At the rev-vdW-DF2 level, a neutral Pt-site vacancy (site 1 of 4) in intermetallic MgPt<sub>9</sub>Al<sub>2</sub> (P4/mmm) (48-site supercell) shows a density of states within about 0.4 eV of the Fermi level of 0.661 states/eV per atom.

At the HSE06 hybrid DFT level, Ag on the Nb site in niobium nitride Nb<sub>4</sub>N<sub>5</sub> (I4/m) (substitution level 1/16) (remark: doubtful: the cell isn't fully relaxed) shows a density of states within about 0.4 eV of the Fermi level of 0.106 states/eV per atom.

According to r2SCAN meta-GGA, Mo substituting for W in HfWRuC (P-6m2) (1 in 8) has a density of states within about 0.4 eV of the Fermi level of 0.510 states/eV per atom.

According to BLYP, a neutral Ge-site vacancy (next to 5 Ge, 4 Nb and 1 Ti) in titanium niobium germanide TiNb<sub>2</sub>Ge<sub>6</sub> (C222) (36-site supercell) has a density of states within about 0.4 eV of the Fermi level of 0.418 states/eV per atom.

At the vdW-DF2 level, a neutral Au-site vacancy (site 4 of 5) in intermetallic Au<sub>14</sub>AgAl (P4/mmm) (32-site supercell) shows a density of states within about 0.4 eV of the Fermi level of 0.286 states/eV per atom.

At the HSE06 hybrid DFT level, intermetallic AuSnBi (P3m1) shows a density of states within about 0.4 eV of the Fermi level of 0.433 states/eV per atom.

At the r2SCAN meta-GGA level, Mn on the Sc site (next to 4 Ni, 1 Pd and 3 Zn) in intermetallic Sc<sub>4</sub>PdNi<sub>2</sub>Zn (R-3m) (substitution level 1/16) shows a density of states within about 0.4 eV of the Fermi level of 0.650 states/eV per atom, a spin polarisation near the Fermi level of -0.29 %, a net spin moment of the cell of 4.646 μB and a largest spin moment on one atom of 4.156 μB.

At the rev-vdW-DF2 level, Be on the Al site in B2 ruthenium monoaluminide (3.7% Be doping) shows a density of states within about 0.4 eV of the Fermi level of 0.784 states/eV per atom.

According to r2SCAN meta-GGA, S on the N site (next to 2 Hf, 2 Ta and 2 Zr) in hafnium zirconium tantalum nitride HfZr<sub>3</sub>Ta<sub>2</sub>N<sub>6</sub> (Cm) (substitution level 1/18) has a density of states within about 0.4 eV of the Fermi level of 0.340 states/eV per atom.

At the optB86b-vdW level, the cerium iron boride Ce<sub>5</sub>Fe<sub>2</sub>B<sub>6</sub> (R-3m) (remark: doubtful: this method may have relaxed the cell to another structure than the given one) shows a density of states within about 0.4 eV of the Fermi level of 1.134 states/eV per atom.

According to r2SCAN meta-GGA, neutral Ga on the Pt site (site 2 of 3) in intermetallic La<sub>2</sub>ScPt<sub>4</sub>Ga<sub>3</sub> (P-4m2) (30-site supercell) has a density of states within about 0.4 eV of the Fermi level of 0.626 states/eV per atom.

At the DFT (PBEsol) level, intermetallic MnCoPd<sub>2</sub>Ni<sub>6</sub> (C2) shows a density of states within about 0.4 eV of the Fermi level of 1.300 states/eV per atom, a spin polarisation near the Fermi level of -46.87 %, a largest spin moment on one atom of 3.252 μB and an energy of mixing from CoPdNi3 and MnPdNi3 in the Imm2 structure of -9.443 meV/atom.

According to SG4, Cu3SbTe4 (I-42m) has a density of states within about 0.4 eV of the Fermi level of 0.393 states/eV per atom.

At the MN15-L level, WTi<sub>2</sub>SiC<sub>4</sub> (Pm) shows a density of states within about 0.4 eV of the Fermi level of 0.312 states/eV per atom.

According to r2SCAN+SOC, intermetallic Zr<sub>2</sub>PdZn<sub>2</sub> (P4/mbm) has a density of states within about 0.4 eV of the Fermi level of 0.714 states/eV per atom.

According to HISS, Se on the Te site (4-fold site) in zirconium titanium telluride ZrTiTe<sub>3</sub> (P-1) (substitution level 1/18) has a density of states within about 0.4 eV of the Fermi level of 0.166 states/eV per atom.

According to r2SCAN meta-GGA, W on the Hf site in Hf<sub>2</sub>Si (dihafnium silicide) (I4/mcm) (substitution level 1/16) has a density of states within about 0.4 eV of the Fermi level of 0.387 states/eV per atom.

According to HSE06 hybrid DFT, intermetallic Sr<sub>2</sub>PdIn<sub>2</sub>Sn<sub>4</sub> (I4/mmm) has a density of states within about 0.4 eV of the Fermi level of 0.430 states/eV per atom.

According to MS-PBEl, Cl substituting for Se (site 1 of 2) in LaIr4Se8 (R-3m) (1 in 16) has a density of states within about 0.4 eV of the Fermi level of 0.281 states/eV per atom.

At the HSE06 hybrid DFT level, neutral Zn on the Y site in intermetallic Y<sub>2</sub>Pt<sub>3</sub>ZnGa<sub>4</sub> (P-4m2) (30-site supercell) shows a density of states within about 0.4 eV of the Fermi level of 0.390 states/eV per atom.

At the DFT (PBEsol) level, a neutral U vacancy in U2N2Te (P-3m1) (30-atom cell) shows a density of states within about 0.4 eV of the Fermi level of 1.647 states/eV per atom, a spin polarisation near the Fermi level of 69.87 %, a net spin moment of the cell of 17.34 μB and a largest spin moment on one atom of 1.341 μB.

At the HSE06 hybrid DFT level, CdI2-type hafnium(IV) telluride shows a density of states within about 0.4 eV of the Fermi level of 0.126 states/eV per atom.

At the vdW-DF3-opt2 level, Si<sub>7</sub>C<sub>5</sub> (Pm) shows a density of states within about 0.4 eV of the Fermi level of 0.163 states/eV per atom.

At the HISS level, C on the P site in Ti<sub>4</sub>N<sub>2</sub>PSb (P-6m2) (substitution level 1/4) shows a density of states within about 0.4 eV of the Fermi level of 0.424 states/eV per atom.